crystal	system	functional	remark	result
reaction SiF3(SiH(SiH3)2)(aq) + H2O2(aq) → SiF3(OSiH(SiH3)2)(aq) + H2O(aq)	undissociated molecules at 1 mol/L in pure water, no explicit solvent	ωB97M-V/SMD//B3LYP-D4	checked against only a few measurements	ΔG of reaction (25 °C) -509.9 kJ mol⁻¹; Eel(products) − Eel(reactants) -525.5 kJ mol⁻¹
aqueous reaction H2O2 + H10O7Si5 (SMILES O[Si]1(O)O[SiH2]O[SiH2]O[SiH2]O[SiH2]O1) → Si(OH)2(OOH)(OSiH2OSiH2OSiH2OSiH2OH)	undissociated molecules at 1 mol/L in pure water, no explicit solvent	DLPNO-CCSD(T)/CBS//B3LYP-D4 plus ωB97M-V/SMD solvation	checked against only a few measurements	ΔG of reaction (25 °C) 51.3 kJ mol⁻¹